Computed values

DFT-LDA gives the (0001) surface of Ni2Se3 (R-3c) (13.0 Å film) an electron work function of 5.32 eV.
DFT-LDA predicts that MgSc3Ni2 (101) (P4/mmm) (film thickness 9.1 Å) has an electron work function of 3.84 eV.
r2SCAN+SOC gives the (11-20) surface of Sr2IrZn (R3m) (10.8 Å film) an electron work function of 2.86 eV.
DFT (PBEsol) predicts that Nb4BSi (101) (P4/mcc) (film thickness 3.8 Å) has an electron work function of 3.85 eV.
DFT (PBEsol) predicts that SrCu3Ge2 (100) (C2/m) (film thickness 14.2 Å) has an electron work function of 3.67 eV.
DFT-LDA gives InTeS2 (10-10) (R-3m) (film thickness 5.4 Å) an electron work function of 5.21 eV.
DFT-LDA gives a sheet of TiSn2Se6 (C2/m) (1 layer) an electron work function of 5.85 eV.
DFT (PBEsol) gives the (110) surface of Sc5CoGa4 (P4/mmm) (9.1 Å film) an electron work function of 3.77 eV.
optB88-vdW predicts that Ca6PdBi2 (10-10) (P-62m) (film thickness 7.2 Å) has an electron work function of 3.14 eV.
DFT (PBEsol) gives Mo2AlC (11-20) (R3m) (film thickness 4.5 Å) an electron work function of 4.04 eV.
rVV10 gives an isolated sheet of NbFeS5 (P21/m) (2 layers thick) an electron work function of 4.97 eV.
HSE12s predicts that the (10-10) surface of Cu5Si (P-62m) (11.4 Å film) has an electron work function of 4.23 eV.
DFT-LDA predicts that the (100) surface of Cu3SbTe4 (I-42m) (6.0 Å film) has an electron work function of 5.10 eV.
DFT-LDA predicts that an isolated sheet of HfZrTiTe6 (Cm) (1L) has an electron work function of 5.03 eV.
hybrid DFT (HSE06) predicts that the (110) surface of Rh3Ni (Pmmm) (10.8 Å film) has an electron work function of 5.03 eV.
HISS gives the (110) surface of SrY4In5 (P4/mmm) (10.6 Å film) an electron work function of 3.52 eV.